r2SCAN+rVV10//rev-vdW-DF2 predicts that the surface step SiHN(CH₃)₂(ads) → SiN(CH₃)₂(ads) + H(ads) on CsCl-structured RuSi(110) with mixed Ru/Si termination (remark: the same calculation in rev-vdW-DF2 missed its lab check) has an ETS − EIS, with the adsorbed reactant as initial state of 0.36 eV.
optB88-vdW//rev-vdW-DF2 predicts that *SiCl₂F₂ → *SiCl₂F + *F on the Ni/Si-terminated NiSi(111) facet (remark: the same calculation in rev-vdW-DF2 missed its lab check; the saddle is mainly another motion than the bond's breaking) has an ETS − EIS, with the adsorbed reactant as initial state of 0.72 eV and a transition-state energy relative to the gas-phase reactant of 0.29 eV.